trigonal MgMnCl₆ (magnesium manganese chloride) (P312, no. 149) was studied in PBEsol, where its mh* (harmonic average over directions) equals 2.349 m_e, its max. atomic spin moment ms equals 2.744 μB, its E_MCA (positive: easy axis, negative: easy plane) equals -0.011 meV atom⁻¹, its MAE per unit volume (positive for easy-axis anisotropy) equals -0.090 MJ/m³ and its atomic orbital magnetic moment (most magnetic element) equals -0.003 μB.
Cu4Al2InBS8 (C2) (-0.5% biaxial strain in the (001) plane) was studied in PBEsol, where its mh* (harmonic average over directions) equals 0.749 m_e, its total energy per atom referenced to zero strain equals 0.511 meV atom⁻¹ and its mean in-plane normal stress in the tension-positive convention equals -0.803 GPa.
Within PBEsol, h-tungstic oxide (P6/mmm, no. 191) (+1.12% shear strain between [1-100] and [0001]) (remark: doubtful) is found to have a mh* (harmonic average over directions) of 1.866 m_e.
Within PBEsol, orthorhombic MgLaLuO₄ (magnesium lanthanum lutetium oxide) (Aem2, no. 39) (at 2 GPa) (remark: doubtful) is found to have a mh* (harmonic average over directions) of 1.809 m_e.
monoclinic CuSnCl₃ (copper tin chloride) (Pm, no. 6) was studied in WC (remark: doubtful), where its mh* (harmonic average over directions) equals 1.570 m_e.
monoclinic Ca₂Ti₂SnO₈ (calcium titanium tin oxide) (C2/m, no. 12) (-3% uniaxial strain along [001]) was studied in PBEsol (remark: doubtful), where its mh* (harmonic average over directions) equals 2.624 m_e.
orthorhombic gallia (Pnma, no. 62) (+1.5% uniaxial strain along [100]) was studied in rev-vdW-DF2, where its mh* (harmonic average over directions) equals 3.296 m_e, its total energy per atom referenced to zero strain equals 1.892 meV atom⁻¹ and its uniaxial stress (+ tensile, − compressive) equals 3.635 GPa.
monoclinic C₄H₂₁NO₆ (P2₁/m, no. 11) (at 2 GPa) was studied in optB88-vdW (remark: doubtful), where its mh* (harmonic average over directions) equals 3.441 m_e.
MgCd3SeTe3 (R3m) was studied in r²SCAN, where its mh* (harmonic average over directions) equals 0.275 m_e.
triclinic HfS₂I₂ (P-1, no. 2) was studied in rev-vdW-DF2, where its mh* (harmonic average over directions) equals 1.318 m_e.
rhombohedral K₅CuAs₂ (potassium copper arsenide) (R-3m, no. 166) was studied in LDA (remark: doubtful), where its mh* (harmonic average over directions) equals 1.218 m_e.
Within LDA, C10H10Cl4N2Pt (C2/m) (at 1.5 GPa) (remark: doubtful) is found to have a mh* (harmonic average over directions) of 4.259 m_e.
Within rVV10, orthorhombic C₁₀H₁₀Ru (Pnma, no. 62) is found to have a mh* (harmonic average over directions) of 4.206 m_e.
triclinic La₄InGa₃O₁₂ (lanthanum indium gallium oxide) (P-1, no. 2) was studied in r²SCAN+rVV10 (remark: doubtful), where its mh* (harmonic average over directions) equals 2.251 m_e.
triclinic C₆H₁₂Se₂ (P-1, no. 2) was studied in TASK (remark: doubtful), where its mh* (harmonic average over directions) equals 5.043 m_e.
triclinic CrPtF₆ (chromium platinum fluoride) (P-1, no. 2) (on the lattice of CuPtF6) was studied in r²SCAN, where its mh* (harmonic average over directions) equals 2.091 m_e, its Hill-averaged shear modulus GH equals 29.09 GPa, its Young's modulus (Voigt–Reuss–Hill average) equals 73.54 GPa, its max. atomic spin moment ms equals 2.442 μB, its polycrystalline Poisson's ratio ν (Hill average) equals 0.264 and its isotropic aggregate VP equals 3.829 km s⁻¹.